Simulation summary

Formula, Symmetry, System, Functional, Remark, Ideal biaxial strength (first peak of the true stress) [GPa], Engineering biaxial strain at the peak stress [%]
titanium disilicide (TiSi₂), "Fddd, no. 70", "C54 structure, axes b < a < c, in biaxial tension in (001), equal strains in the plane, free along its normal", RPBE, not checked against measurements, 19.2, 18